DFT results

HSE06 predicts that CuAlSeS (I2_12_12_1, no. 24) has a calculated least direct gap of 2.64 eV, a density of 4.13 g/cm³ and an energy above competing phases of 9 meV/atom.
r2SCAN+rVV10 gives T2-MgAl2C2 (P-3m1, no. 164) a bulk modulus of 145 GPa.
r2SCAN gives Ti2GeO6 (I4_1/amd, no. 141) (remark: no self-trapped carrier was found) an electron self-trapping energy of 0.00 eV.
r2SCAN+rVV10, with faces that a learned potential relaxed and DFT didn't predicts that SnGe6As (P-3m1) has a formation energy of a 5 nm particle, from slabs that a learned potential relaxed and DFT didn't of 0.142 eV per atom.
r2SCAN gives the (201) surface of hafnium pyrovanadate (C2, no. 5) a surface energy of 0.92 J/m².
PBEsol predicts that Ni2Cu7Be8Pb (P4/nmm, no. 129) has a shear modulus of 49 GPa and a Young's modulus of 128 GPa.
HSE06 gives NbIrSi (F-43m, no. 216) a calculated least direct gap of 1.75 eV and a calculated band gap with spin-orbit coupling of 1.13 eV.
HSE06, as a correction to r2SCAN+rVV10 predicts that the (100) surface of Li10Ca4CdSi5S20 (I222, no. 23) (remark: a learned potential puts a cut that couldn't be used 0.23 J/m² lower; the crystal distorts in a learned potential) has an ionisation energy by HSE06 at the most stable face of 7.19 eV and an electron affinity by HSE06 of 4.56 eV.
HSE06 gives GaTi2(PO4)3 (R-3c, no. 167) a calculated band gap of 3.64 eV.
DD-r2SCANH with spin-orbit coupling gives Al2WO6 (P321, no. 150) a calculated band gap of 4.80 eV.
r2SCAN predicts that Ba4LaO5 (I4, no. 79) has a formation energy of -2.83 eV per atom.
r2SCAN gives the (10-12) surface of ZnAl2 (P-3m1, no. 164) a work function of 4.14 eV.
r2SCAN predicts that Pt2Hf7N6 (R-3m, no. 166) has a volume of 12.9 Å³ per atom.
r2SCAN+U predicts that Nd2NiO4 (P42/ncm) has a shear modulus of 52 GPa and a Young's modulus of 140 GPa.
r2SCAN predicts that interstitial He in Nb6AsSeS6 (P-6) has a binding energy of one added He atom of -0.01 eV, a volume that one added He atom takes up of 0.4 Å³ and a change of the cell's net moment with one He atom added of 0.00 μB.
r2SCAN gives HfZr2P (P42/n) a bulk modulus of 133 GPa.